DFT results

N substituting for O (NO) in monoclinic HfO2 (space group No. 14) (charge -1, on the O site with 4 Hf at 2.14 to 2.25 Å, atom: Hf with 6 O at 2.06 to 2.26 Å and 1 N at 2.12 Å, 2.1 Å from the defect) was studied in r2SCAN meta-GGA, where its net Bader charge on Hf in the ground state equals 2.60 e and its change in Hf Bader charge relative to the perfect crystal equals -0.05 e.